DFT results

Task: estimate the SCAN result for GaTlOSe (Pmm2) (remark: doubtful: it includes the strain energy of another functional's geometry).
Answer: formation energy from the elements -0.9 eV atom⁻¹

Task: estimate the r2SCAN meta-GGA result for ordered Ca0.5Sr0.5PtO3 (P-6m2).
Answer: formation energy from the elements -1.6 eV atom⁻¹

Task: estimate the DFT (PBE) result for PbSi5Ge6 (P-4m2) (remark: doubtful: it includes the strain energy of another functional's geometry).
Answer: formation energy from the elements 0.1 eV atom⁻¹

Task: estimate the WC result for Pb3GeSe4 (P4/mmm) (remark: doubtful: it includes the strain energy of another functional's geometry).
Answer: formation energy from the elements -0.4 eV atom⁻¹

Task: estimate the MACE-MPA-0 (machine-learned potential) result for an ultrathin sheet of V2Se2Te.
Answer: formation energy from the elements -0.5 eV atom⁻¹

In the lab, BN (phase not stated) shows a formation enthalpy of -252 kJ/mol (298 K).
Task: estimate the PET-MAD-S 1.6 (machine-learned potential) result for BN (Fmm2) (remark: doubtful: it includes the strain energy of another functional's geometry).
Answer: formation energy from the elements -1.4 eV atom⁻¹

Task: estimate the PW91 result for AlZn3Pt3Ge (Amm2) (remark: doubtful: it includes the strain energy of another functional's geometry).
Answer: formation energy from the elements -0.4 eV atom⁻¹

Q: What does revPBE give for Ga4P3As (Cm) (remark: doubtful: it includes the strain energy of another functional's geometry)?
A: The formation energy from the elements is -0.4 eV atom⁻¹.